DFT results

crystal & space group & system & functional & remark & result \\
\hline
ordered AlAs0.8Sb0.2 & I-4 & -1.6% [001] uniaxial strain & PET-MAD-S 1.6 (machine-learned potential) & - & volume 24.0 Å³ per atom \\
Mg2Sc6N & Fm-3m & - & MACE-MPA-0 (machine-learned potential) & without LO-TO splitting & top optical phonon 391 cm⁻¹ \\